Calculated properties

[PW91] CsRbH2 (space group P4/mmm) (remark: doubtful: it includes the strain energy of another functional's geometry): mixing energy relative to RbH and CsH in the Fm-3m structure = 10.81 meV atom⁻¹